Computed values

marcasite-type RuP2 by rev-vdW-DF2 => closest P–P separation 2.250 Å, minimum P-Ru distance 2.356 Å, closest Ru–Ru separation 2.897 Å
ZrP2 in #62 by rev-vdW-DF2 => closest P–P separation 2.377 Å, minimum P-Zr distance 2.708 Å
VP2 in #12 by rev-vdW-DF2 => closest P–P separation 2.228 Å, minimum P-V distance 2.419 Å, closest V–V separation 2.773 Å